C16 FeZr$_2$ by r2SCAN meta-GGA -> maximum local magnetic moment 2.26 Bohr magnetons, magnetic polarization J 0.32 T, absolute spin polarisation at the Fermi level 29 %, E(lowest non-FM order) − E(FM) 16 meV per magnetic atom
Ir$_3$MnO$_8$ [#71] by r2SCAN meta-GGA -> V/N 10.3 Å^3/atom
RuSi$_3$ [#1] by r2SCAN meta-GGA -> V/N 15.6 Å^3/atom
Ru$_2$Ti$_2$Si [#166] by r2SCAN meta-GGA -> V/N 13.8 Å^3/atom
WTi$_2$CoN$_5$ [#36] by r2SCAN meta-GGA -> E$_{form}$ -0.92 eV/atom
Co$_2$Zr$_6$C$_5$N [#47] by DFT (PBEsol) -> V/N 12.6 Å^3/atom
Co3B2 [Pnnm] by r2SCAN meta-GGA -> E$_{form}$ -0.18 eV/atom
ZnSnN$_2$ (zinc tin nitride) [#156] by r²SCAN+rVV10 -> magnetic moment per atom 0.00 Bohr magnetons per atom